First-principles data

Calculations on the initial uptake of SiHCl3 with no inhibitor on hydrogen-terminated germanium (100) (2×1, one hydrogen per dimer atom) compared to amorphous SiO2 with 4.1 OH groups per square nanometer (precursor at 10 Pa) with transition-state theory on optB88-vdW//r²SCAN+rVV10 (no better than guessing on published processes) (remark: r2SCAN+rVV10 missed its lab check on sticking probabilities; first steps on ideal surfaces, not a film's selectivity; one patch of a glass that a learned potential made; the limits are for a further step that takes 1 s or no time; the slab has a lower form; this approach missed its lab check on selectivity; uptake on SiO2 may be too low) yield a log10 relative uptake rate (H-terminated Ge vs. SiO2, 400 °C, lower limit) of -5.8, a log10 relative uptake rate (H-terminated Ge vs. SiO2, 500 °C, lower limit) of -4.8, a log10 relative uptake rate (H-terminated Ge vs. SiO2, 600 °C, lower limit) of -4.0, an upper limit of the log10 uptake rate ratio, H-terminated Ge vs. SiO2, at 400 °C of -3.4, an upper limit of the log10 uptake rate ratio, H-terminated Ge vs. SiO2, at 500 °C of -2.7 and an upper limit of the log10 uptake rate ratio, H-terminated Ge vs. SiO2, at 600 °C of -2.1.